Calculated properties

According to r²SCAN, hexagonal Fe$_{3}$ScGe$_{2}$ (P6/mmm) has an absorption of a small sphere in water (400 to 700 nm) of 15 μm²/μm³ and an absorption of a small sphere in water (700 to 1350 nm) of 4.6 μm²/μm³. According to r²SCAN, tetragonal Ga$_{9}$ZrSc$_{2}$ (P4/mmm) has an absorption of a small sphere in water (400 to 700 nm) of 10 μm²/μm³ and an absorption of a small sphere in water (700 to 1350 nm) of 4.6 μm²/μm³. At the r²SCAN level, rock salt tin monophosphide (Fm$\bar{3}$m) shows an absorption of a small sphere in water (400 to 700 nm) of 7.5 μm²/μm³ and an absorption of a small sphere in water (700 to 1350 nm) of 6.9 μm²/μm³. According to r²SCAN, tetragonal Ga$_{3}$ZnIr$_{4}$La$_{2}$ (P$\bar{4}$m2) has an absorption of a small sphere in water (400 to 700 nm) of 13 μm²/μm³ and an absorption of a small sphere in water (700 to 1350 nm) of 4.2 μm²/μm³. According to r²SCAN, orthorhombic GaAu$_{4}$Ag (Imma) has an absorption of a small sphere in water (400 to 700 nm) of 25 μm²/μm³ and an absorption of a small sphere in water (700 to 1350 nm) of 1.8 μm²/μm³. According to r²SCAN, tetragonal RhTiHf$_{2}$ (P4/mmm) has an absorption of a small sphere in water (400 to 700 nm) of 16 μm²/μm³ and an absorption of a small sphere in water (700 to 1350 nm) of 4.0 μm²/μm³. At the r²SCAN level, monoclinic PtCaP$_{2}$ (P2/m) shows an absorption of a small sphere in water (400 to 700 nm) of 11 μm²/μm³ and an absorption of a small sphere in water (700 to 1350 nm) of 2.5 μm²/μm³. According to r²SCAN, rhombohedral In$_{6}$CuNiBa$_{2}$ (R$\bar{3}$m) has an absorption of a small sphere in water (400 to 700 nm) of 16 μm²/μm³ and an absorption of a small sphere in water (700 to 1350 nm) of 3.3 μm²/μm³. According to r²SCAN, tetragonal Pd$_{3}$ScSr$_{2}$Sb$_{4}$ (P$\bar{4}$m2) has an absorption of a small sphere in water (400 to 700 nm) of 15 μm²/μm³ and an absorption of a small sphere in water (700 to 1350 nm) of 10 μm²/μm³. At the r²SCAN level, orthorhombic scandium monosilicide (Cmcm) shows an absorption of a small sphere in water (400 to 700 nm) of 14 μm²/μm³ and an absorption of a small sphere in water (700 to 1350 nm) of 7.2 μm²/μm³. At the r²SCAN level, trigonal Zn$_{6}$PdHf$_{2}$ (P$\bar{3}$m1) shows an absorption of a small sphere in water (400 to 700 nm) of 19 μm²/μm³ and an absorption of a small sphere in water (700 to 1350 nm) of 4.6 μm²/μm³. At the r²SCAN level, tetragonal CdPd$_{6}$Ce (P4/mmm) shows an absorption of a small sphere in water (400 to 700 nm) of 10 μm²/μm³ and an absorption of a small sphere in water (700 to 1350 nm) of 4.3 μm²/μm³. According to r²SCAN, tetragonal CuIr$_{8}$ (I4/mmm) has an absorption of a small sphere in water (400 to 700 nm) of 7.4 μm²/μm³ and an absorption of a small sphere in water (700 to 1350 nm) of 1.9 μm²/μm³. According to r²SCAN, tetragonal Pt$_{4}$Ni$_{3}$Si (I4/mmm) has an absorption of a small sphere in water (400 to 700 nm) of 14 μm²/μm³ and an absorption of a small sphere in water (700 to 1350 nm) of 3.9 μm²/μm³. According to r²SCAN, monoclinic Cu$_{2}$Pd$_{3}$Zr$_{2}$ (C2/m) has an absorption of a small sphere in water (400 to 700 nm) of 11 μm²/μm³ and an absorption of a small sphere in water (700 to 1350 nm) of 4.3 μm²/μm³. At the r²SCAN level, tetragonal ordered CaGa$_{1.5}$Al$_{2.5}$ (P$\bar{4}$m2) shows an absorption of a small sphere in water (400 to 700 nm) of 8.8 μm²/μm³ and an absorption of a small sphere in water (700 to 1350 nm) of 4.6 μm²/μm³. At the r²SCAN level, CaCu5-type Fe$_{5}$Gd shows an absorption of a small sphere in water (400 to 700 nm) of 15 μm²/μm³ and an absorption of a small sphere in water (700 to 1350 nm) of 5.3 μm²/μm³. According to r²SCAN, tetragonal Ga$_{2}$Pd$_{4}$NiMg (P4/mmm) has an absorption of a small sphere in water (400 to 700 nm) of 19 μm²/μm³ and an absorption of a small sphere in water (700 to 1350 nm) of 3.3 μm²/μm³. At the r²SCAN level, tetragonal Zn$_{4}$Ag$_{4}$Ba (I4/m) shows an absorption of a small sphere in water (400 to 700 nm) of 27 μm²/μm³ and an absorption of a small sphere in water (700 to 1350 nm) of 3.4 μm²/μm³. According to r²SCAN, orthorhombic Cr$_{3}$V (Cmcm) has an absorption of a small sphere in water (400 to 700 nm) of 7.2 μm²/μm³ and an absorption of a small sphere in water (700 to 1350 nm) of 4.7 μm²/μm³. At the r²SCAN+rVV10 level, monoclinic Au$_{2}$Ca$_{3}$Sb$_{2}$ (C2/m) shows an absorption of a small sphere in water (400 to 700 nm) of 15 μm²/μm³ and an absorption of a small sphere in water (700 to 1350 nm) of 9.1 μm²/μm³. At the r²SCAN level, Ag2Te (P212121) shows an absorption of a small sphere in water (400 to 700 nm) of 9.8 μm²/μm³ and an absorption of a small sphere in water (700 to 1350 nm) of 1.5 μm²/μm³. At the r²SCAN level, tetragonal OsThSi$_{3}$ (I4mm) shows an absorption of a small sphere in water (400 to 700 nm) of 10 μm²/μm³ and an absorption of a small sphere in water (700 to 1350 nm) of 4.0 μm²/μm³. According to r²SCAN, rhombohedral Ni$_{2}$ScLa (R$\bar{3}$m) has an absorption of a small sphere in water (400 to 700 nm) of 18 μm²/μm³ and an absorption of a small sphere in water (700 to 1350 nm) of 4.9 μm²/μm³. At the r²SCAN level, monoclinic ZnMg$_{2}$Sr$_{2}$ (C2/c) shows an absorption of a small sphere in water (400 to 700 nm) of 32 μm²/μm³ and an absorption of a small sphere in water (700 to 1350 nm) of 4.9 μm²/μm³. At the r²SCAN level, orthorhombic Zn$_{3}$AgY$_{2}$ (Fmmm) shows an absorption of a small sphere in water (400 to 700 nm) of 33 μm²/μm³ and an absorption of a small sphere in water (700 to 1350 nm) of 5.1 μm²/μm³. According to r²SCAN, Sc8Ni2Ir (C2/m) has an absorption of a small sphere in water (400 to 700 nm) of 14 μm²/μm³ and an absorption of a small sphere in water (700 to 1350 nm) of 5.4 μm²/μm³. At the r²SCAN level, CaIn6Sn2 (P-3m1) shows an absorption of a small sphere in water (400 to 700 nm) of 6.5 μm²/μm³ and an absorption of a small sphere in water (700 to 1350 nm) of 1.6 μm²/μm³. According to r²SCAN, trigonal SnZrScC (P$\bar{3}$m1) has an absorption of a small sphere in water (400 to 700 nm) of 15 μm²/μm³ and an absorption of a small sphere in water (700 to 1350 nm) of 5.0 μm²/μm³. At the r²SCAN level, hexagonal SnGaPt$_{2}$ (P$\bar{6}$m2) shows an absorption of a small sphere in water (400 to 700 nm) of 17 μm²/μm³ and an absorption of a small sphere in water (700 to 1350 nm) of 8.1 μm²/μm³. At the r²SCAN level, tetragonal ZnIr$_{4}$Sr$_{2}$Ge$_{3}$ (P$\bar{4}$m2) shows an absorption of a small sphere in water (400 to 700 nm) of 18 μm²/μm³ and an absorption of a small sphere in water (700 to 1350 nm) of 5.2 μm²/μm³. According to r²SCAN, orthorhombic Al$_{5}$Rh$_{6}$Hf (Cmmm) has an absorption of a small sphere in water (400 to 700 nm) of 15 μm²/μm³ and an absorption of a small sphere in water (700 to 1350 nm) of 6.2 μm²/μm³.